Compound	Symmetry	Case	experiment	Functional	Remark	Result
BiIn2Ag2	Cm	-	-	PET-OMAD-S (machine-learned potential)	doubtful: it relaxed to a cell whose proportions differ from the given one's by over 8%	enthalpy of formation 0.06 eV atom⁻¹
ordered Hf0.4Zr0.6O2	R-3m	+3% biaxial (11-20) strain at constant perpendicular cell length	-	DFT-PBE	-	calculated smallest direct gap 3.402 eV
tetragonal chalcocite (copper(I) sulfide)	-	uniaxial strain ∥ [110]: -1%	unstrained Cu2S (chalcocite, P21/c): band gap = 1.2 eV (direct)	DFT (LDA)	-	calculated band gap Eg 0.72 eV
NiCo	R-3m	-	NiCo (Fm-3m): ordered moment = 1.8 μB (for Co, neutron diffraction)	DFT (LDA)	-	DOS near EF (about ±0.2 eV) 1.078 states/eV per atom; avg. Fermi velocity vF 3.471 10⁵ m/s; spin polarisation of the electronic states near the Fermi level -71.19 %; maximum spin magnetic moment on a single atom 1.669 μ_B